DFT results

compound, symmetry, system, functional, cleavage energy E_cl [J/m²]
ZrPtSe4, C2/m, "sheet, 1 layer", HSE06+D3, 0.25